DFT results

r²SCAN+rVV10 run on Cl adsorbed on clean W(110), coverage 3.5 nm⁻², 0.85 nm² supercell (remark: from a provisional projection) finished: mean ICOHP in the starting surface of the tungsten–tungsten back bonds that remain intact, surface W subsequently bonded to 1 added Cl = -2.60 eV, ICOHP_avg,after of retained W–W back bonds for surface W coordinated by 1 added Cl = -2.49 eV